Crystal & Space group & Case & Functional & Result & experimental value \\
\hline
MgLaBaAsO₆ & F-43m & - & DFT-r2SCAN & density ρ 6.54 g/cm^3; decomposition energy (negative if stable) 88 meV atom⁻¹; cohesive energy Ec 5.49 eV/atom & - \\
SrHfB₂O₆ & R-3 & - & DFT-r2SCAN & density ρ 5.26 g/cm^3; decomposition energy (negative if stable) -18 meV atom⁻¹; cohesive energy Ec 6.95 eV/atom & - \\
intermetallic K₂Pt & I4/mcm & - & r2SCAN+rVV10 & density ρ 4.88 g/cm^3; decomposition energy (negative if stable) 172 meV atom⁻¹; cohesive energy Ec 2.62 eV/atom; D(EF) 0.44 per eV per atom & - \\
Li7BaBi & P3m1 & - & DFT-PBEsol & density ρ 2.93 g/cm^3; decomposition energy (negative if stable) 113 meV atom⁻¹; D(EF) 0.66 per eV per atom & - \\
HfTi2Nb2C4As & R-3m & - & DFT-r2SCAN & density ρ 7.87 g/cm^3; decomposition energy (negative if stable) 43 meV atom⁻¹; cohesive energy Ec 7.07 eV/atom; D(EF) 0.44 per eV per atom & - \\
InBrCl2 & P42/mnm & - & r2SCAN+rVV10 & density ρ 4.19 g/cm^3; decomposition energy (negative if stable) 46 meV atom⁻¹; cohesive energy Ec 2.93 eV/atom & - \\
PaCuC (protactinium copper carbide) & P4₂/mmc & without spin polarization & DFT-r2SCAN & density ρ 10.93 g/cm^3; cohesive energy Ec 6.03 eV/atom; D(EF) 1.075 per eV per atom & - \\
Na₂Ti₃O₇ (sodium trititanate) & P2₁/m & - & DFT-r2SCAN & density ρ 3.47 g/cm^3; decomposition energy (negative if stable) 9 meV atom⁻¹; cohesive energy Ec 6.02 eV/atom & density 3.425 g/cm³ (298 K) \\
BeGaAl2GeN5 & Cmc21 & - & DFT-r2SCAN & density ρ 4.52 g/cm^3; decomposition energy (negative if stable) 33 meV atom⁻¹; cohesive energy Ec 5.22 eV/atom & - \\
V₂MoO₈ (vanadium molybdenum oxide) & Cm & - & DFT-r2SCAN & density ρ 3.71 g/cm^3; decomposition energy (negative if stable) 18 meV atom⁻¹; cohesive energy Ec 5.71 eV/atom & - \\
MgO₂ (magnesium peroxide) & Pa-3 & - & DFT-r2SCAN & density ρ 3.31 g/cm^3; decomposition energy (negative if stable) 121 meV atom⁻¹; cohesive energy Ec 4.33 eV/atom & density 3.3 g/cm³, cohesive energy 303.6 kcal/mol, or 4.388 eV per atom (single crystal, atomization enthalpy at 298.15 K) \\
GdIn10GaGe6Te36 & P1 & - & r2SCAN+rVV10 & density ρ 5.25 g/cm^3; decomposition energy (negative if stable) 137 meV atom⁻¹; cohesive energy Ec 2.94 eV/atom & - \\
Cu2O & I41/amd & - & DFT-r2SCAN & density ρ 6.84 g/cm^3; decomposition energy (negative if stable) 126 meV atom⁻¹; cohesive energy Ec 3.93 eV/atom & Cu2O (Pn-3m): cohesive energy 1094.4 kJ/mol (298 K); Cu2O (cuprite, Pn-3m): density 6.15 g/cm³ (298 K, calculated from X-ray cell) \\
Cs₂Rb₂Hf₅O₁₂ (cesium rubidium hafnium oxide) & P-3 & - & r2SCAN+rVV10 & density ρ 7.47 g/cm^3; cohesive energy Ec 6.55 eV/atom & - \\
Zn₁₅Hf₁₆OsO₄₈ (zinc hafnium osmium oxide) & P1 & - & DFT-r2SCAN & density ρ 8.62 g/cm^3; decomposition energy (negative if stable) 98 meV atom⁻¹; cohesive energy Ec 6.17 eV/atom & - \\
Cs₂SnSe₃ (cesium tin selenide) & C2/m & - & r2SCAN+rVV10 & density ρ 4.37 g/cm^3; decomposition energy (negative if stable) -29 meV atom⁻¹; cohesive energy Ec 3.28 eV/atom & - \\
C15 Ru₂La & Fd-3m & - & r2SCAN+rVV10 & density ρ 10.11 g/cm^3; cohesive energy Ec 5.94 eV/atom; D(EF) 0.959 per eV per atom & - \\
Al₅Sb₃Te₃ & I2₁2₁2₁ & - & r2SCAN+rVV10 & density ρ 4.38 g/cm^3; decomposition energy (negative if stable) 5 meV atom⁻¹; cohesive energy Ec 3.51 eV/atom & - \\
CuBa₄Na₃Te₄F₄ & P-42m & - & r2SCAN+rVV10 & density ρ 5.09 g/cm^3; decomposition energy (negative if stable) 36 meV atom⁻¹; cohesive energy Ec 4.29 eV/atom & - \\
MoHg6As7P7 & R3 & - & r2SCAN+rVV10 & density ρ 6.77 g/cm^3; decomposition energy (negative if stable) 255 meV atom⁻¹; cohesive energy Ec 2.54 eV/atom & - \\
HfAl₂Si (hafnium aluminum silicide) & I4/mmm & - & DFT-r2SCAN & density ρ 6.66 g/cm^3; decomposition energy (negative if stable) 33 meV atom⁻¹; cohesive energy Ec 4.96 eV/atom; D(EF) 0.36 per eV per atom & - \\
Ti2CuHg & P4mm & - & DFT-r2SCAN & density ρ 9.09 g/cm^3; cohesive energy Ec 3.55 eV/atom; D(EF) 0.469 per eV per atom & - \\
Sr3PbAl2Sb2O12 & P-4m2 & - & DFT-r2SCAN & density ρ 6.75 g/cm^3; cohesive energy Ec 5.28 eV/atom & - \\
intermetallic Ba₂Bi & I4/mmm & - & DFT-PBEsol & density ρ 6.23 g/cm^3; decomposition energy (negative if stable) 16 meV atom⁻¹; D(EF) 0.71 per eV per atom & - \\
U₅Ge₃ (uranium germanide) & I4/mcm & without spin polarization & DFT-r2SCAN & density ρ 14.07 g/cm^3; cohesive energy Ec 4.98 eV/atom; D(EF) 1.96 per eV per atom & - \\
Bi₂CuO₄ (copper bismuth oxide) & P4/ncc & - & r2SCAN+U+rVV10 & density ρ 8.76 g/cm^3; decomposition energy (negative if stable) -27 meV atom⁻¹ & density 8.5 g/cm³ (kusachiite) \\
Sr5Cu6O8 & Im-3m & - & DFT-r2SCAN & density ρ 5.66 g/cm^3; decomposition energy (negative if stable) 107 meV atom⁻¹; cohesive energy Ec 4.66 eV/atom & - \\
wurtzite boron arsenide & P6₃mc & - & DFT-r2SCAN & density ρ 5.20 g/cm^3; decomposition energy (negative if stable) 30 meV atom⁻¹; cohesive energy Ec 4.62 eV/atom & BAs (zincblende, F-43m): density 5.22 g/cm³ (300 K) \\
Y₃N₂ (yttrium nitride) & R-3m & - & r2SCAN+rVV10 & density ρ 5.34 g/cm^3; decomposition energy (negative if stable) 32 meV atom⁻¹; cohesive energy Ec 6.12 eV/atom; D(EF) 0.39 per eV per atom & - \\
NaCd3O4 & Pm-3m & - & DFT-r2SCAN & density ρ 7.05 g/cm^3; decomposition energy (negative if stable) 63 meV atom⁻¹; cohesive energy Ec 3.13 eV/atom; D(EF) 0.43 per eV per atom & - \\
ScTi₄N₄ (scandium titanium nitride) & C2/m & - & DFT-r2SCAN & density ρ 4.96 g/cm^3; decomposition energy (negative if stable) 30 meV atom⁻¹; cohesive energy Ec 6.49 eV/atom; D(EF) 0.44 per eV per atom & - \\
intermetallic Ti₂ReNi₂Ga & P-3m1 & - & DFT-r2SCAN & density ρ 9.69 g/cm^3; decomposition energy (negative if stable) 39 meV atom⁻¹; cohesive energy Ec 5.33 eV/atom; D(EF) 0.75 per eV per atom & - \\